DFT results

TiNi5Ge (#123) was studied in r²SCAN, where its Ni–Ge nearest-neighbor distance equals 2.34 Å, its nearest-neighbour spacing d(Ni–Ni) equals 2.52 Å and its Ti–Ni nearest-neighbor distance equals 2.52 Å.

MnPuF6 (#225) was studied in r2SCAN+U, where its Mn–F nearest-neighbor distance equals 2.07 Å and its Pu–F nearest-neighbor distance equals 2.16 Å.

Ti4NbZn3 (#47) was studied in r²SCAN, where its Ti–Zn nearest-neighbor distance equals 2.74 Å and its Ti–Nb nearest-neighbor distance equals 2.82 Å.

Within r2SCAN+U, NaNp2F8 (#2) is found to have a Np–F nearest-neighbor distance of 2.29 Å and a Na–F nearest-neighbor distance of 2.32 Å.

Within r2SCAN+rVV10, Ba2La2Sb2O (#139) is found to have a La–O nearest-neighbor distance of 2.46 Å, a Ba–O nearest-neighbor distance of 3.27 Å and a La–Sb nearest-neighbor distance of 3.44 Å.

YNi4Zn2 (#139) was studied in r²SCAN, where its nearest-neighbour spacing d(Ni–Ni) equals 2.38 Å, its nearest-neighbour spacing d(Zn–Zn) equals 2.46 Å and its Y–Ni nearest-neighbor distance equals 2.70 Å.

Within r²SCAN, Mn5Si3-type Zr5Si3 is found to have a Zr–Si nearest-neighbor distance of 2.73 Å and a nearest-neighbour spacing d(Zr–Zr) of 2.79 Å.

Within r2SCAN+rVV10, MnPSe3 (#12) is found to have a P–Se nearest-neighbor distance of 2.19 Å and a Mn–Se nearest-neighbor distance of 2.71 Å.